Relaxed structures from a DFT study of Ni on Ga's site at the Ga core of the 30° Shockley partial in GaP (F-43m)

They can include metastable forms and reference structures, such as a clean host or a free molecule. Learned potentials proposed many of the starting structures, and made any amorphous part.

The defect in the dipole's cell (Ga287NiP288, net moment 1 μB), relaxed in r2SCAN:
576
Lattice="20.6184 -18.908 0.9328 19.5518 18.908 -0.8187 0 0 15.4207" pbc="T T T"
P 12.014 9.056 -0.357
Ga 27.622 9.823 -0.272
P 16.531 5.903 -0.18
Ga 25.44 6.668 -0.195
P 18.739 9.036 -0.16
P 25.411 9.026 -0.199
Ga 14.257 9.838 -0.234
Ga 20.967 9.815 -0.151
P 14.286 12.206 -0.224
Ga 16.597 3.545 -0.115
Ga 23.286 3.527 -0.094
P 23.222 5.886 -0.146
Ga 18.765 6.677 -0.148
P 20.969 12.175 -0.116
Ga 16.531 12.976 -0.127
Ga 23.19 12.958 -0.142
P 23.212 15.319 -0.068
Ga 14.626 0.399 0.05
P 16.602 15.335 -0.028
Ga 18.839 16.134 -0.014
P 12.472 -0.441 0.14
Ga 25.832 -2.752 0.218
P 30.504 -3.396 0.304
Ga 12.493 -2.809 0.279
Ga 30.404 -5.783 0.436
Ga 10.316 -6.063 0.455
P 10.347 -3.747 0.459
P 8.07 -6.742 0.574
Ga 5.864 -2.791 0.692
Ni 32.65 -2.698 0.844
P 5.91 -0.412 0.827
Ga 3.762 0.426 0.934
P 39.65 -0.406 1.071
Ga 37.446 0.397 1.134
P 4.062 2.775 1.16
Ga 6.332 3.548 1.22
P 6.389 5.912 1.317
P 32.906 -0.517 1.364
Ga 33.167 3.591 1.459
P 33.201 5.941 1.487
Ga 8.643 6.676 1.493
Ga 10.898 9.895 1.537
P 9.216 -0.603 1.618
P 10.986 2.701 1.623
P 30.971 2.836 1.605
Ga 28.76 6.72 1.614
P 28.744 9.067 1.635
Ga 13.213 3.537 1.728
P 13.161 5.9 1.65
P 26.559 5.897 1.724
Ga 15.398 6.689 1.732
P 15.384 9.054 1.706
Ga 24.301 9.809 1.738
P 24.405 2.744 1.836
P 17.722 2.75 1.836
Ga 19.947 3.531 1.845
Ga 26.615 3.534 1.776
P 19.883 5.89 1.788
Ga 22.108 6.67 1.782
P 22.079 9.029 1.773
Ga 17.623 9.826 1.765
P 17.638 12.186 1.802
P 24.295 12.168 1.768
Ga 19.869 12.972 1.822
P 28.897 -0.395 1.88
Ga 24.537 0.384 1.93
P 19.922 15.333 1.909
Ga 22.147 16.131 1.889
P 15.649 -0.399 2.031
P 22.323 -0.405 1.968
Ga 11.306 0.376 1.994
Ga 17.86 0.394 1.987
P 18.017 -16.143 2.135
Ga 20.238 -15.343 2.097
P 20.233 -3.544 2.103
Ga 15.777 -2.758 2.132
Ga 22.459 -2.762 2.102
P 20.298 -12.983 2.17
Ga 15.864 -12.19 2.23
Ga 22.529 -12.195 2.177
P 15.867 -9.832 2.25
P 22.551 -9.833 2.201
Ga 18.087 -9.048 2.205
Ga 24.788 -9.049 2.24
P 18.066 -6.688 2.187
P 24.781 -6.687 2.211
Ga 20.289 -5.903 2.169
P 13.572 -3.563 2.223
P 27.004 -3.534 2.174
Ga 29.262 -2.714 2.178
Ga 13.612 -5.924 2.266
Ga 27.02 -5.892 2.272
Ga 9.191 -2.892 2.311
Ga 30.962 0.572 2.282
P 29.285 -9.848 2.38
Ga 11.419 -9.082 2.377
P 11.405 -6.731 2.402
P 31.531 -6.623 2.402
Ga 6.958 -5.963 2.515
Ga 33.765 -5.801 2.567
P 6.975 -3.61 2.566
P 33.85 -3.377 2.602
Ga 7.218 0.393 2.633
Ga 36.128 -2.742 2.838
P 2.738 -0.407 2.867
Ga 0.541 0.406 2.927
P 36.364 -0.393 3.059
P 7.501 2.714 3.135
Ga 34.166 0.381 3.171
P 34.257 2.764 3.349
Ga 32.098 6.711 3.434
Ga 9.781 3.453 3.475
Ga 29.893 3.666 3.542
P 9.776 5.846 3.452
P 29.864 5.995 3.536
Ga 12.013 6.682 3.549
P 12.012 9.067 3.493
Ga 27.633 9.828 3.58
Ga 14.245 9.877 3.599
P 14.258 12.267 3.604
P 14.349 2.746 3.698
P 27.728 2.748 3.695
Ga 16.586 3.536 3.743
P 16.526 5.897 3.673
P 23.229 5.889 3.707
Ga 18.761 6.675 3.708
Ga 25.447 6.678 3.657
P 18.74 9.036 3.694
P 25.417 9.037 3.655
Ga 20.969 9.819 3.704
P 20.98 12.182 3.738
Ga 16.517 12.988 3.723
Ga 23.205 12.969 3.713
Ga 27.805 0.364 3.824
P 21.074 2.744 3.782
Ga 23.29 3.529 3.758
P 16.583 15.346 3.832
P 23.258 15.335 3.786
P 19.002 -0.401 3.906
P 25.607 -0.41 3.896
Ga 14.473 0.394 3.929
Ga 21.21 0.387 3.885
Ga 18.821 16.137 3.85
P 21.337 -16.135 4.02
Ga 23.575 -15.337 4.027
P 23.599 -3.549 4.048
Ga 19.114 -2.759 4.022
P 12.23 -0.417 4.039
Ga 16.914 -15.346 4.082
P 16.965 -12.982 4.143
P 23.644 -12.977 4.107
Ga 19.187 -12.194 4.107
P 19.201 -9.832 4.13
Ga 21.429 -9.047 4.125
P 21.412 -6.687 4.105
Ga 16.953 -5.908 4.116
Ga 23.646 -5.907 4.124
P 16.901 -3.549 4.055
Ga 12.439 -2.772 4.138
Ga 25.837 -2.759 4.071
Ga 25.887 -12.195 4.167
P 25.919 -9.828 4.181
Ga 14.758 -9.056 4.189
P 14.738 -6.7 4.177
P 28.179 -6.658 4.227
P 30.46 -3.429 4.211
P 12.546 -9.852 4.273
Ga 28.164 -9.035 4.282
Ga 10.261 -5.906 4.319
Ga 30.421 -5.816 4.309
P 10.222 -3.513 4.33
P 8.062 -6.724 4.43
Ga 5.937 -2.79 4.542
Ga 32.75 -2.698 4.62
P 6.191 -0.422 4.636
Ga 3.944 0.398 4.756
Ga 31.012 0.619 4.766
P 39.595 -0.404 4.946
Ga 37.401 0.412 5.027
P 4.092 2.761 5.006
P 33.069 -0.396 5.113
Ga 6.349 3.534 5.061
P 6.396 5.901 5.161
Ga 33.189 3.608 5.299
P 33.21 5.955 5.346
Ga 8.645 6.669 5.342
P 30.99 2.87 5.436
Ga 10.894 9.874 5.399
P 10.943 2.677 5.502
P 13.147 5.887 5.507
Ga 28.759 6.722 5.489
P 15.371 9.063 5.543
P 28.744 9.068 5.495
Ga 13.192 3.515 5.591
Ga 26.608 3.538 5.612
P 19.885 5.89 5.641
P 26.556 5.9 5.578
Ga 15.386 6.69 5.577
Ga 22.109 6.669 5.634
P 22.078 9.028 5.627
Ga 17.616 9.825 5.614
Ga 24.299 9.805 5.593
P 17.633 12.187 5.647
P 24.289 12.162 5.629
P 29.058 -0.344 5.732
P 24.4 2.743 5.691
P 17.727 2.751 5.686
Ga 19.951 3.532 5.698
Ga 19.867 12.971 5.671
Ga 22.152 16.136 5.731
P 15.67 -0.404 5.826
P 22.302 -0.407 5.837
Ga 17.874 0.394 5.807
Ga 24.506 0.383 5.811
P 19.925 15.332 5.756
P 18.006 -16.132 5.999
Ga 20.231 -15.337 5.959
P 20.296 -12.977 6.027
Ga 22.526 -12.187 6.034
P 18.066 -6.685 6.048
Ga 20.29 -5.903 6.027
P 13.575 -3.569 6.044
P 20.233 -3.544 5.962
P 27.004 -3.518 6.036
Ga 15.779 -2.763 5.97
Ga 22.459 -2.763 5.957
Ga 11.175 0.367 6.043
Ga 15.871 -12.18 6.086
P 15.87 -9.824 6.11
P 22.553 -9.826 6.057
Ga 18.09 -9.043 6.064
Ga 24.79 -9.043 6.098
P 24.788 -6.679 6.066
Ga 13.616 -5.928 6.105
Ga 27.029 -5.883 6.129
Ga 29.246 -2.681 6.066
P 29.282 -9.858 6.234
Ga 11.42 -9.085 6.2
P 11.408 -6.736 6.194
P 31.531 -6.654 6.28
Ga 6.951 -5.975 6.382
Ga 9.158 -2.89 6.38
Ga 33.78 -5.889 6.493
P 6.949 -3.627 6.462
P 33.829 -3.529 6.592
Ga 36.091 -2.759 6.702
P 2.772 -0.401 6.659
Ga 0.57 0.405 6.738
Ga 7.084 0.409 6.689
P 36.278 -0.397 6.941
P 7.461 2.738 7.013
P 9.157 -0.597 7.065
Ga 34.07 0.425 7.084
P 34.241 2.789 7.215
Ga 9.756 3.468 7.345
P 9.765 5.851 7.311
Ga 32.09 6.722 7.291
Ga 29.892 3.588 7.393
P 29.875 5.946 7.392
Ga 12.008 6.674 7.408
P 12.013 9.051 7.353
Ga 27.623 9.821 7.436
P 14.371 2.747 7.549
P 27.708 2.77 7.544
P 16.528 5.909 7.522
Ga 25.441 6.668 7.514
P 18.735 9.039 7.547
P 25.412 9.026 7.511
Ga 14.256 9.835 7.472
P 14.282 12.201 7.491
Ga 27.877 0.418 7.624
P 21.069 2.742 7.638
Ga 16.595 3.549 7.591
Ga 23.287 3.527 7.614
P 23.223 5.886 7.563
Ga 18.762 6.679 7.56
Ga 20.964 9.816 7.558
P 20.965 12.177 7.594
Ga 16.525 12.974 7.58
Ga 23.187 12.958 7.569
P 23.208 15.318 7.648
P 25.664 -0.395 7.726
Ga 21.179 0.384 7.749
P 16.586 15.334 7.68
Ga 18.829 16.133 7.703
P 12.472 -0.442 7.85
P 18.963 -0.398 7.768
Ga 14.626 0.4 7.759
P 21.345 -16.137 7.868
Ga 16.907 -15.341 7.946
Ga 23.583 -15.342 7.872
P 16.884 -3.543 7.911
P 23.598 -3.543 7.903
Ga 19.101 -2.756 7.876
Ga 25.831 -2.748 7.926
P 16.964 -12.979 8.002
P 23.646 -12.981 7.955
Ga 19.186 -12.193 7.964
Ga 25.89 -12.207 8.016
P 19.203 -9.832 7.986
P 25.917 -9.838 8.035
Ga 14.748 -9.051 8.046
Ga 21.43 -9.046 7.982
P 14.723 -6.692 8.036
P 21.416 -6.686 7.959
Ga 16.942 -5.903 7.973
Ga 23.648 -5.903 7.978
Ga 12.494 -2.809 7.989
P 12.528 -9.829 8.13
Ga 28.16 -9.047 8.138
P 28.169 -6.669 8.086
P 30.428 -3.447 8.085
Ga 10.317 -6.065 8.166
Ga 30.409 -5.833 8.175
P 10.347 -3.748 8.17
P 8.071 -6.744 8.283
Ga 5.862 -2.792 8.405
Ga 32.692 -2.702 8.538
P 5.909 -0.414 8.539
Ga 3.761 0.423 8.648
P 39.646 -0.407 8.781
Ga 37.442 0.394 8.848
P 4.059 2.772 8.873
Ga 6.329 3.543 8.932
P 32.877 -0.362 8.965
P 6.384 5.905 9.028
Ga 33.165 3.597 9.174
P 33.202 5.946 9.201
Ga 8.638 6.664 9.205
P 9.217 -0.604 9.329
P 10.985 2.698 9.333
P 30.954 2.878 9.327
Ga 28.76 6.724 9.327
P 28.744 9.07 9.347
Ga 10.892 9.862 9.257
Ga 13.212 3.535 9.438
P 13.16 5.896 9.36
P 26.559 5.899 9.435
Ga 15.398 6.684 9.439
P 15.382 9.046 9.414
Ga 24.3 9.808 9.447
P 24.404 2.745 9.546
P 17.72 2.752 9.543
Ga 26.613 3.537 9.487
P 19.882 5.891 9.496
Ga 22.108 6.67 9.491
P 22.078 9.029 9.481
Ga 17.619 9.824 9.475
P 17.632 12.185 9.511
P 24.294 12.166 9.477
Ga 19.863 12.97 9.534
P 28.889 -0.392 9.594
Ga 24.531 0.386 9.642
Ga 19.947 3.532 9.554
P 19.905 15.331 9.627
Ga 22.136 16.129 9.604
P 15.649 -0.398 9.74
P 22.319 -0.404 9.677
Ga 11.307 0.375 9.704
Ga 17.86 0.396 9.696
P 18.012 -16.145 9.848
Ga 20.234 -15.346 9.811
P 20.23 -3.544 9.811
Ga 15.778 -2.757 9.841
Ga 22.454 -2.761 9.809
P 20.297 -12.985 9.881
Ga 15.864 -12.186 9.943
Ga 22.527 -12.198 9.888
P 22.549 -9.836 9.912
Ga 18.088 -9.046 9.916
P 18.065 -6.687 9.897
P 24.776 -6.69 9.922
Ga 20.289 -5.903 9.878
P 13.573 -3.563 9.934
P 26.97 -3.537 9.895
Ga 29.203 -2.712 9.936
P 15.867 -9.829 9.962
Ga 24.784 -9.053 9.951
Ga 13.612 -5.924 9.977
Ga 27.012 -5.898 9.987
Ga 9.192 -2.893 10.021
Ga 30.945 0.62 9.965
P 29.278 -9.864 10.093
Ga 11.421 -9.083 10.09
P 11.406 -6.731 10.114
P 31.53 -6.667 10.136
Ga 6.958 -5.966 10.225
Ga 33.782 -5.91 10.346
P 6.976 -3.613 10.276
Ga 7.217 0.39 10.345
P 33.827 -3.552 10.468
Ga 36.093 -2.786 10.554
P 2.732 -0.409 10.58
Ga 0.532 0.4 10.641
P 36.339 -0.428 10.755
P 7.5 2.71 10.846
Ga 34.145 0.344 10.872
P 34.247 2.738 11.058
Ga 9.779 3.447 11.186
P 9.773 5.837 11.164
Ga 32.1 6.705 11.152
P 12.012 9.045 11.211
Ga 29.884 3.685 11.263
P 29.859 6.01 11.256
Ga 12.011 6.667 11.264
Ga 14.253 9.831 11.333
Ga 27.633 9.828 11.292
P 14.349 2.745 11.408
P 27.724 2.753 11.407
P 16.525 5.895 11.384
P 23.228 5.889 11.417
Ga 18.76 6.674 11.418
Ga 25.446 6.679 11.368
P 18.739 9.035 11.404
P 25.416 9.037 11.365
Ga 20.969 9.817 11.413
P 14.274 12.196 11.353
P 20.98 12.18 11.447
Ga 16.514 12.971 11.443
Ga 23.205 12.967 11.422
Ga 27.797 0.369 11.535
P 21.073 2.745 11.492
Ga 16.586 3.534 11.453
Ga 23.289 3.529 11.469
P 23.257 15.333 11.495
P 19.001 -0.4 11.616
P 25.6 -0.407 11.606
Ga 14.474 0.394 11.639
Ga 21.209 0.387 11.597
P 16.541 15.328 11.564
Ga 18.791 16.127 11.572
P 21.33 -16.141 11.734
Ga 23.569 -15.342 11.74
Ga 19.114 -2.758 11.732
P 12.231 -0.417 11.749
Ga 16.9 -15.358 11.794
P 23.639 -12.982 11.819
Ga 19.181 -12.199 11.817
P 19.197 -9.837 11.841
Ga 21.424 -9.051 11.836
P 21.407 -6.691 11.815
Ga 16.952 -5.908 11.827
Ga 23.638 -5.91 11.834
P 23.58 -3.551 11.759
P 16.9 -3.549 11.765
Ga 12.44 -2.772 11.849
Ga 25.808 -2.758 11.787
P 16.961 -12.992 11.854
Ga 25.882 -12.2 11.878
P 25.913 -9.834 11.893
Ga 14.758 -9.056 11.901
P 14.738 -6.701 11.889
P 28.166 -6.669 11.939
P 30.427 -3.45 11.934
P 12.548 -9.856 11.988
Ga 28.156 -9.045 11.993
Ga 10.261 -5.906 12.029
Ga 30.407 -5.835 12.025
P 10.223 -3.513 12.04
P 8.062 -6.724 12.14
Ga 5.936 -2.792 12.25
P 6.189 -0.424 12.347
Ga 32.71 -2.767 12.437
Ga 31.005 0.601 12.449
Ga 3.942 0.396 12.467
P 39.575 -0.412 12.657
Ga 37.37 0.384 12.733
P 4.091 2.759 12.716
P 33.051 -0.443 12.817
Ga 6.347 3.532 12.772
P 6.394 5.899 12.871
Ga 33.185 3.572 13.016
P 30.983 2.852 13.142
P 33.211 5.929 13.061
Ga 8.642 6.665 13.053
Ga 10.888 9.865 13.11
P 10.943 2.675 13.214
P 13.149 5.881 13.222
Ga 28.756 6.726 13.208
P 28.743 9.072 13.21
Ga 13.193 3.512 13.304
Ga 26.606 3.54 13.323
P 26.554 5.902 13.29
Ga 15.391 6.676 13.297
Ga 22.109 6.668 13.344
P 15.38 9.041 13.271
P 22.078 9.027 13.337
Ga 17.62 9.819 13.329
Ga 24.299 9.805 13.304
P 24.289 12.161 13.339
P 29.052 -0.357 13.431
P 24.398 2.744 13.404
P 17.726 2.75 13.397
Ga 19.951 3.531 13.409
P 19.884 5.889 13.352
P 17.639 12.18 13.363
Ga 19.87 12.967 13.383
Ga 22.152 16.135 13.437
P 15.67 -0.404 13.538
P 22.301 -0.407 13.55
Ga 17.875 0.394 13.518
Ga 24.506 0.384 13.524
P 19.926 15.329 13.462
P 17.991 -16.154 13.709
Ga 20.217 -15.348 13.67
P 20.288 -12.986 13.738
Ga 22.519 -12.193 13.745
Ga 20.287 -5.905 13.738
P 20.228 -3.546 13.675
P 26.977 -3.523 13.739
Ga 15.779 -2.763 13.681
Ga 22.453 -2.764 13.672
Ga 15.866 -12.191 13.797
P 15.867 -9.833 13.822
P 22.547 -9.832 13.767
Ga 18.087 -9.048 13.775
Ga 24.784 -9.048 13.808
P 18.063 -6.689 13.759
P 24.778 -6.685 13.776
Ga 13.616 -5.928 13.816
Ga 27.016 -5.886 13.839
P 13.575 -3.568 13.755
Ga 29.217 -2.701 13.79
Ga 11.175 0.366 13.754
P 29.278 -9.864 13.945
Ga 11.419 -9.085 13.911
P 11.408 -6.736 13.905
P 31.523 -6.668 13.988
Ga 6.951 -5.975 14.092
Ga 9.158 -2.89 14.089
Ga 33.77 -5.899 14.201
P 6.95 -3.627 14.17
P 2.767 -0.401 14.367
Ga 0.562 0.402 14.444
Ga 7.084 0.41 14.398
P 33.73 -3.554 14.461
Ga 36.021 -2.796 14.453
P 36.271 -0.429 14.663
P 7.463 2.739 14.723
P 9.157 -0.597 14.774
Ga 34.046 0.321 14.82
P 34.22 2.72 14.941
P 9.767 5.853 15.022
Ga 32.09 6.715 14.998
Ga 9.757 3.47 15.055
Ga 29.898 3.573 15.101
P 29.876 5.935 15.104
Ga 12.009 6.677 15.119
Ga 27.887 0.417 15.327
P 14.372 2.746 15.262
P 21.068 2.742 15.35
P 27.709 2.769 15.253
P 25.67 -0.397 15.437
P 18.963 -0.399 15.48
Ga 21.179 0.383 15.461
P 21.343 -16.139 15.576
Ga 23.581 -15.342 15.581
P 16.883 -3.545 15.623
P 23.597 -3.544 15.616
Ga 19.101 -2.757 15.589
Ga 16.886 -15.372 15.658
P 16.953 -13.002 15.711
P 23.645 -12.981 15.665
Ga 19.177 -12.205 15.675
Ga 25.89 -12.205 15.726
P 19.198 -9.841 15.697
P 25.919 -9.835 15.745
Ga 21.426 -9.051 15.693
P 14.722 -6.694 15.746
P 21.413 -6.689 15.67
Ga 16.941 -5.905 15.684
Ga 23.646 -5.905 15.69
P 12.527 -9.834 15.839
Ga 14.747 -9.054 15.756
Ga 28.162 -9.038 15.845
P 28.17 -6.659 15.789
